Calculations on a Mo-for-In substitution (MoIn) in CuAu-type CuInS2 (1 out of 8) with BLYP (remark: doubtful: it includes the strain energy of another functional's geometry) yield a ΔE_sub of 1.13 eV.